GAM gives ordered TaW0.2Mo0.8 [P4/mmm] a calculated E_gap of 0.00 eV.